bare rutile TiO2(110), ordered monolayer of the amine C6H7N (R-NH2 → RNH2*, R = phenyl); r²SCAN+rVV10 on rev-vdW-DF2 geometries (remark: this kind of calculation missed its lab check; sensitive to the slab's thickness; at one density or more, not every molecule is bonded to the surface); packing density with the lowest energy per molecule (out of 2.61, 3.49 and 5.23) 2.61 molecules/nm²
bare rutile SnO2(110), ordered monolayer of the carboxylic acid C13H10O2 (R-COOH → RCOO* + H*, R = biphenyl-4-yl, H* on a surface anion); rev-vdW-DF2 (remark: this kind of calculation missed its lab check; sensitive to the slab's thickness; at one density or more, not every molecule is bonded to the surface; at one density or more, protons moved, so the layer isn't quite the equation's product); packing density with the lowest energy per molecule (out of 2.33, 3.11 and 4.66) 2.33 molecules/nm²